DFT results

Within our DFT code (PBEsol), Si: silicon with 3 B, 1 N and 1 H added, and 3 Si removed, in charge state −2, structure 12bf53 is found to have an E − E$_{initial}$ of -2.03 eV.
Within r2SCAN, Li$_{2}$WO$_{4}$ (#148) is found to have a ρ$_{calc}$ of 4.60 g/cm^3, an energy relative to the most stable decomposition products of -33 meV per atom and a cohesive energy E$_{c}$ of 5.63 eV per atom.
K$_{3}$Nb$_{3}$O$_{6}$(BO$_{3}$)$_{2}$ (#157) was studied in HSE06, where its theoretical minimum vertical gap between the valence and conduction bands equals 3.97 eV.
Within r²SCAN+rVV10, Na$_{5}$AuO$_{2}$Se (#123) is found to have a formation energy per atom of -1.23 eV per atom.
Within r2SCAN, TiRu$_{2}$Ge$_{2}$ (#123) is found to have a theoretical band gap E$_{g}$ of 0.00 eV.
CuAl2Te3Cl (Cm) was studied in HSE06+D3, where its formation energy per atom equals -0.61 eV per atom.
TiPdGe (F-43m) was studied in r2SCAN, where its formation energy per atom equals -0.67 eV per atom.
Within r2SCAN, tetragonal BiOCl (#129) is found to have a formation energy per atom of -1.42 eV per atom. Experiment gives it a formation enthalpy of -87.7 kcal/mol (298 K).
The (111) surface of ZrVGe (P4/nmm) was studied in PBE, where its vacuum work function equals 4.23 eV.
Within VASP (RPBE), Pt3Au/Ir(111), 400 °C, 10000 Pa is found to have an energy change of the most favourable swap with the second atomic layer of 0.79 eV, a forward barrier of the O + H step of 1.04 eV, an energy barrier for the OH + H reaction of 0.57 eV and a cleaning time (log10 of the value in seconds) of -3.64.
LiBO$_{2}$ (#122) was studied in DD-r²SCANH, where its difference between the lowest direct and fundamental band gaps (E$_{dir}$ − E$_{g}$) in DD-r2SCANH equals 0.03 eV.
NbTeSe$_{4}$ (#36) was studied in optB86b-vdW, where its mean atomic volume equals 26.1 Å^3/atom.
Within r2SCAN, Sr3P6O6N8 (P-3) is found to have a theoretical band gap E$_{g}$ of 5.13 eV.
Within r²SCAN+rVV10, a (120)-oriented YScS$_{3}$ surface (#62) is found to have a specific surface energy of 1.01 J m-2.
Within HSE06 defect energies in mass action, hexagonal 4H-SiC grown at T = 2200 °C (anion share 0.9) and doped to 10^20.5 cm⁻³ with aluminum and to 10^19.8 cm⁻³ with germanium (remark: in holes, at the solubility limit) is found to have a log₁₀(doping limit/cm⁻³) of 19.36.
a (21$\bar{3}$0)-oriented wurtzite AlN surface (#186) was studied in r²SCAN+rVV10, where its specific surface energy equals 2.74 J m-2.
Within r2SCAN, Nb$_{3}$Ru$_{2}$CuSn$_{3}$ (#9) is found to have a K$_{0}$ of 155 GPa.
Within evGW0, Na$_{2}$Be$_{2}$O$_{3}$ (#14) is found to have a theoretical band gap E$_{g}$ of 8.19 eV.
BaSc$_{2}$Se$_{4}$ (#62) was studied in an optimally tuned hybrid with spin-orbit coupling, where its theoretical band gap E$_{g}$ equals 2.13 eV.
The (0001) surface of AlB2 (P6/mmm) was studied in PET-MAD, where its H$_{2}$ dissociation TS energy from a machine-learning potential on structures it optimized equals 0.37 eV and its MLIP energy of adjacent coadsorbed H$_{2}$ fragments (MLIP-relaxed structures) equals -1.57 eV.
Within r2SCAN, the (001) surface of Cu2Ge5Te4Se8 (I-4) is found to have a specific surface energy of 0.36 J m-2.
Within r²SCAN+rVV10, LuNi4Cd (F-43m) is found to have a ρ$_{calc}$ of 10.69 g/cm^3, an energy relative to the most stable decomposition products of -62 meV per atom, a cohesive energy E$_{c}$ of 4.61 eV per atom and a density of states at the Fermi energy of 0.66 per eV per atom.
Within r2SCAN, Ba$_{2}$PtGe$_{3}$ (#191) is found to have a ρ$_{calc}$ of 7.01 g/cm^3, an energy relative to the most stable decomposition products of 15 meV per atom, a cohesive energy E$_{c}$ of 4.38 eV per atom and a density of states at the Fermi energy of 0.40 per eV per atom.
Within r2SCAN, malayaite (CaSnSiO$_{5}$) is found to have a theoretical minimum vertical gap between the valence and conduction bands of 4.32 eV.